Within BEEF-vdW, the ClCuIO2Sr2(1 0 0) surface (space group I4mm) (d_slab = 7.9 Å) (remark: doubtful: it includes the strain energy of another functional's geometry) is found to have an E_surf of 0.68 J m⁻².
Within SCAN+rVV10, the AlAs2In2P(1 0 0) surface (space group I-4m2) (d_slab = 8.3 Å) is found to have an ionisation energy of 5.34 eV.